Computed values

* BeCd2ZnTe4 (R3m): PET-OMAD-S (machine-learned potential) average volume per atom 29.5 Å^3/atom
* Sr2Ca4P3At3 (C2/m): GGA-PBEsol average volume per atom 31.4 Å^3/atom